DFT results

| Compound | Symmetry | Case | Theory | Remark | Result |
|---|---|---|---|---|---|
| fergusonite LaNbO4 | C2/c | Ti on Nb's site | r²SCAN with HSE06 band edges | - | transition level above valence band (+1/-1) 1.15 eV; transition level below conduction band (+1/-1) 4.22 eV |
| TiV₅Ir₂ | P4̄m2 | - | r2SCAN | - | field gradient Vzz (Ir) -2.77 ×10²¹ V/m²; field gradient's asymmetry (Ir) 0.26; quadrupole coupling size (Ir) 54.7 MHz; highest NQR line (Ir) 27.6 MHz |
| YZrAu | P2₁/m | - | r2SCAN | - | field gradient Vzz (Au) 23.5 ×10²¹ V/m²; field gradient's asymmetry (Au) 0.20; quadrupole coupling size (Au) 311 MHz; highest NQR line (Au) 157 MHz |
| Sc₆OsO₁₂ | R3̄ | 189Os Mössbauer spectroscopy | r2SCAN | - | quadrupole coupling (Os) 11.98 mm/s; field gradient Vzz (Os) 16.8 ×10²¹ V/m²; field gradient's asymmetry (Os) 0.93 |
| Si | - | point defect Pd_Si, in the growth environment that most promotes this defect | r²SCAN with HSE06 band edges | further charges may be stable | formation energy with Fermi level at valence band top (charge 0) 2.25 eV |
| C10H10AuN2O2S8 | P21/c | - | r²SCAN+rVV10 | - | field gradient Vzz (Au) 14.6 ×10²¹ V/m²; field gradient's asymmetry (Au) 0.61 |
| Ba₂Ag₂Ga | C2/m | - | r2SCAN | - | nearest neighbours (Ag–Ga) 2.68 Å; nearest neighbours (Ba–Ag) 3.38 Å |
| Ca₅Te₄Se | Immm | - | HSE06 + SOC | - | undoped Seebeck coefficient (a, 900 K) -178 μV/K; undoped Seebeck coefficient (b, 900 K) -364 μV/K; undoped Seebeck coefficient (c, 900 K) -396 μV/K |
| Lu₂ZrO₅ | Cmcm | point defect Nb_Zr | r²SCAN with HSE06 band edges | - | transition level above valence band (-2/-3) 5.70 eV; transition level below conduction band (-2/-3) 0.10 eV |
| Mn₂Te₂Se | R3̄m | - | r²SCAN + SOC | - | orbital moments (spins along c, Mn) 0.038 μB; orbital moments (spins along c, Te) 0.045 μB; orbital moments (spins along a, Mn) 0.039 μB; orbital moments (spins along a, Te) 0.053 μB |
| Cs₃AuCl | P2₁/m | - | r²SCAN+rVV10 | - | net moment 0.00 μB per atom |
| C₁₂H₈O₂ | P2₁/c | - | r²SCAN+rVV10 shifted to the HSE06 gap | - | refractive index at 589 nm 4.40 |